Calculated properties

Calculations on Au diffusion via vacancies in MoN (molybdenum mononitride) (#62) (on Mo's site, paired with a vacancy of Mo, axes b < c < a, rich limits set by the pure elements or spontaneous vacancies, ignoring other compounds) with PBEsol on r²SCAN geometries (remark: the same calculation in r2SCAN missed its lab check; the perfect host can distort, which makes this less sure; a structure wasn't relaxed in its final electronic state; diffusion in real samples may be far faster) yield an activation energy of diffusion with equilibrium vacancies, Mo-rich of 3.53 eV and an activation energy of diffusion with equilibrium vacancies, N-rich of 2.46 eV.